First-principles data

## monoclinic zirconium dioxide, (010) face, 7.9 Å slab
HSE06@PBE results
EA: 1.35 eV
experimental value: ZrO2 (phase not stated): electron affinity = 2.07 eV